Simulation summary

Crystal & Space group & Functional & Volume [Å³/atom] \\
\hline
C2N2 & Pbca & r2SCAN+rVV10 & 16 \\